First-principles data

According to ωB97M-V with measured sublimation enthalpies and rev-vdW-DF2's formation energy of the solid, the reaction 1/2 [CoCl2]2(g) + 3 SiH3CH3(g) → CoSi2(s) + SiCl2(g) + 3 H2(g) + 3 CH4(g) (remark: this method missed its lab check) has a reaction enthalpy at 298 K of -2.65 eV.

At the DD-PBE0 level, the fluorine-on-oxygen substitutional defect in amorphous indium-gallium-zinc oxide (In:Ga:Zn molar ratio of 10:1:1) (O site whose first shell was In at 2.09, 2.15, 2.26 and 2.42 Å, electron chemical potential at the CBM, atomic chemical potentials set by ½F2 and ½O2) (remark: a learned potential made the glass; not checked against measurements; one site in one model) shows a formation energy (charge +1) of -1.11 eV and a formation energy (charge -1) of 0.91 eV.

According to r2SCAN, an In atom (with a share of the trapped electrons; neighbours O at 2.18, 2.19, 2.22, 2.23 and 2.37 Å; nearest metal In at 2.79 Å; 2.87 Å from the defect) at interstitial H (charge -1; as a hydroxyl; nearest metals Zn at 2.4 Å, Zn at 2.5 Å, In at 2.8 Å, In at 2.9 Å and In at 2.9 Å) in a-In–Ga–Zn–O with cation ratio In:Ga:Zn = 2:2:1 (remark: not checked against measurements; a learned potential made the glass; metals trap two of the electrons, and in HSE06 such forms are almost never as stable as charge +1; includes a lasting rearrangement of the glass; without the cell's charged background, about 0.2 eV higher per unit of positive charge; with the core hole its sign may differ) has an initial-state In 1s binding-energy shift (relative to its element's mean in the defect-free film) of 0.02 eV and an initial-state In 1s binding-energy shift (relative to the same atom without the defect) of -0.10 eV.

According to ωB97X-D3(BJ), gaseous MoCl4(NEt2) (name: tetrachloro(diethylamido)molybdenum) has a zero-point energy of 3.981 eV.

According to r2SCAN, HfO2 with the tetragonal P42/nmc structure (epitaxial constraint: polar phase (111), biaxial strain +1%, orientation chosen by lowest energy for this phase) (remark: not checked against measurements) has a mean optical permittivity of 4.72.

At the LAK on r2SCAN geometries level, an H atom (neighbours Zn at 1.63 Å (which has 4 O), In at 1.98 Å (4 O); nearest O at 2.49 and 2.56 Å) at interstitial H (charge -1; as H on metal; nearest metals Zn at 1.6 Å, In at 2.0 Å, Zn at 3.2 Å, Zn at 3.3 Å and In at 3.7 Å) in amorphous InGaZnO4 of low density (5.53 g/cm³) (remark: such values missed their lab check, which had only other elements; a learned potential made the glass; usually not the lowest form at this charge) shows a quadrupole coupling C_Q of ²H of 0.051 MHz and a field-gradient asymmetry η of 0.59.

According to LAK + Landauer transport, the H-decorated (11-21)[1-100] symmetric tilt grain boundary in hcp Ru (interstitial, 2.39 solute atoms/nm²) (remark: the same calculation in r2SCAN missed its lab check on pure metals' clean boundaries; the solute hardly binds there; the solute's site lies off the boundary plane) has a specific resistance added to the clean boundary's of 0.026 fΩ m², a specific resistance of 0.424 fΩ m², a mean electron reflection probability of 40.0 % and a Landauer conductance per area of 0.9433 ×10¹⁵ S/m².

According to HISS, the Fe(i) defect in 4H-SiC (overall spin moment 3 μB when the defect charge is +1, 2 μB when it is 0, metastable arrangement when it is +1) (remark: such values missed their lab check) has an emission width at 0 K (electron capture at charge +1) of 0.40 eV and an emission width at 0 K (hole capture at charge 0) of 0.42 eV.

According to r2SCAN-D4/SMD//B3LYP-D4, the aqueous oxidation of the Si-Si bond of SiHF2-SiH3 (a cluster model of silicon) by H2O2 (3 further explicit waters, etchant at 1 mol/L, multistep oxidation) (remark: this method missed its lab check; the change with temperature is unreliable) has a log10 of the Eyring rate per bond in s⁻¹ (80 °C, 1 mol/L of etchant) of 8.1.

At the DD-PBE0 on HSE06 geometries level, the Mn(i)-B(Si) associate in diamond cubic Si (charge 0, spin 2, about Cs symmetry, nucleus: B with 4 Si at 2.08 to 2.15 Å and 1 Mn at 2.25 Å, part of the defect, 2.25 Å from the atom with the most spin) shows an isotropic ¹¹B hyperfine coupling a of -5.17 MHz, an axial ¹¹B hyperfine coupling b (A∥ = a + 2b) of 0.77 MHz, a quadrupole coupling eQVzz/h of ¹¹B of -0.53 MHz and a net spin on the atom (in its Voronoi cell) of 0.063 electrons.

According to r2SCAN+rVV10, the reaction O-H* + Ru(cymene)(chd) → O-Ru(chd)(cymene·H)* (Ru(cymene)(chd) = (1,3-cyclohexadiene)(p-cymene)ruthenium) on methylated amorphous SiO2 (a model of SiOCH), with 2.8 Si-CH3 and 1.4 OH per nm² (1.45 nm² cell) (remark: one patch of a glass that a learned potential made; the slab may have a lower form) has a H-C distance at the transition state (a bond that the reaction forms) of 1.38 Å, a Ru-O distance at the transition state (a bond that the reaction forms) of 2.23 Å, a O-H distance at the transition state (a bond that the reaction breaks) of 1.25 Å and a lower bound on the transition state's imaginary frequency of 1194 cm-1.

According to LDA on r2SCAN+rVV10 geometries, a short-circuited Pt(110)/wurtzite AlN(0001)/Pt(110) capacitor (film thickness 8 cation planes, face-centered cubic platinum strained in-plane to match the film, atomically sharp interfaces, single-domain state) (remark: the same calculation in r2SCAN+rVV10 missed its lab check; an electrode reconstructed; includes any change in the interface's bonding) has a change in the electron barrier on polarization switching (pointing away from the electrode minus toward it) of 0.16 eV.

According to r2SCAN on r2SCAN+rVV10 geometries, reacted InMe3 (split into C2H6In (on Ge and O) and CH3 (on Si)) on (OH + H)/Si0.5Ge0.5(100) (Si–OH and Ge–H on each dimer, alternate sides of the row) (surface coverage 0.82 nm⁻²) (remark: one random arrangement of the alloy; other products may be lower) has a shift of the vacuum level by the adsorbate (relative to the adsorbate-free surface) of -0.22 eV.

According to CCSD(T)//ωB97X-D3(BJ), the gas-phase dissociative ionization e⁻ + IrMeCl → IrMe + Cl⁺ + 2 e⁻ (remark: not checked against measurements; a ground state's spin is unsure) has a thermochemical threshold energy at 0 K of 16.17 eV.

At the LDA level, tetragonal (P42/nmc) ZrO2 with La on 12.5% of the cation sites, Si on 6.25% of the cation sites and compensating vacancies on 3.12% of the O sites (stress-free, one quasi-random Zr26La4Si2O62 cell) (remark: not checked against measurements; the tetragonal cell is distorted, and is tetragonal only on average) shows a mean optical permittivity of 5.23.

According to r2SCAN, interstitial Ti in β-Si3N4 (P63/m) (in its lowest form at each charge) (remark: not checked against measurements) has a relaxation volume (charge +1, Fermi level at the valence band top) of 3.0 Å³ and a relaxation volume (charge +1, Fermi level at the conduction band bottom) of 5.3 Å³.

According to RPBE//rev-vdW-DF2, SiCl2CH3* → CH3* + SiCl2* on Ni-terminated δ-Ni2Si(100) (lattice parameters b < a < c) has an activation barrier from the adsorbed reactant of 0.84 eV.

At the rev-vdW-DF2 level, RhO(cod) adsorbed on Rh(111) (cod: 1,5-cyclooctadiene) shows a shortest bond from adsorbate Rh to surface Rh of 2.64 Å, a shortest bond from adsorbate O to surface Rh of 1.99 Å, a longest Rh-C bond length within the adsorbate of 2.21 Å, a longest C-C bond length within the adsorbate of 1.54 Å and a Rh-O bond length within the adsorbate of 2.02 Å.

According to optB88-vdW//rev-vdW-DF2, CH3NCH* -> CH3NC* + H* on γ-TiAl(110) with Al termination (remark: not checked against measurements) has a reaction energy (each species adsorbed separately) of -0.41 eV.

According to HSE06, Dy-doped monoclinic ZrO2 (P21/c) with Dy on 12.5% of cation sites and charge-compensating vacancies on 3.12% of O sites (stress-free, Zr28Dy4O62 SQS supercell, one configuration) (remark: not checked against measurements; 4f levels left out) has a computed band gap (counting any defect levels) of 5.15 eV.

At the r2SCAN+rVV10//rev-vdW-DF2 level, O2 on Ni/Si-terminated NiSi(111) (remark: the same calculation in rev-vdW-DF2 missed its lab check on binding energies) shows a harmonic free energy of adsorption at 10 Pa (200 °C) of -1.96 eV, a harmonic free energy of adsorption at 10 Pa (300 °C) of -1.72 eV and a harmonic free energy of adsorption at 10 Pa (400 °C) of -1.47 eV.

According to DD-RSH-CAM, the Ag(Ga) defect in α-Ga2O3 (remark: less sure for a partly filled d or f shell; the host's gap may be too wide) has a transition level above valence band (+2/+1) of 1.41 eV, a transition level below conduction band (+2/+1) of 4.50 eV, a transition level above valence band (+1/0) of 1.66 eV, a transition level below conduction band (+1/0) of 4.24 eV, a transition level above valence band (0/-1) of 3.04 eV and a transition level below conduction band (0/-1) of 2.86 eV.

At the r2SCAN+rVV10//rev-vdW-DF2 level, the reaction C2H4* → 2 CH2* on Sc/Si-terminated ScSi(010) (axes c < a < b) (remark: not checked against measurements; the program warned about an electronic state) shows a reaction energy (each species adsorbed separately) of 0.82 eV.

At the PBE0-D3(BJ)//ωB97X-D3(BJ) level, the gas-phase dissociative ionization e⁻ + Hhfac → CF3CCHC(O)CF3⁺ (rearranged) + OH + 2 e⁻ (parent molecule: hexafluoroacetylacetone (enol)) shows a thermochemical threshold energy at 0 K of 13.56 eV.